DFT (r2SCAN) run on AlIr3Pu2 [No. 166], iridium-193 Mössbauer spectra finished: chemical isomer shift of Ir relative to iridium metal = 0.80 mm/s
DFT (r2SCAN) run on Al8Ir2V [No. 71], iridium-193 Mössbauer spectra finished: chemical isomer shift of Ir relative to iridium metal = 0.48 mm/s
DFT (r2SCAN) run on Ca4IrSn [No. 15], iridium-193 Mössbauer spectra finished: chemical isomer shift of Ir relative to iridium metal = 1.58 mm/s
DFT (r2SCAN) run on Ir2Na2PtS6 [No. 12], iridium-193 Mössbauer spectra finished: chemical isomer shift of Ir relative to iridium metal = -0.66 mm/s
DFT (r2SCAN) run on Ba3CaIrO6 [R-3c], 193Ir Mössbauer spectrum finished: chemical isomer shift of Ir relative to iridium metal = -0.94 mm/s
DFT (r2SCAN) run on Co2IrNb2 [No. 127], iridium-193 Mössbauer spectra finished: chemical isomer shift of Ir relative to iridium metal = 0.57 mm/s
DFT (r2SCAN) run on WIrP [Pnma], 193Ir Mössbauer spectrum finished: chemical isomer shift of Ir relative to iridium metal = -0.29 mm/s
DFT (r2SCAN) run on Ca4IrIn [P-1], 193Ir Mössbauer spectrum finished: chemical isomer shift of Ir relative to iridium metal = 1.82 mm/s